{"formula": "Ru4Cu5Al3", "sg": "P3m1", "xc": "PBEsol", "atomic volume [Å3/atom]": 13}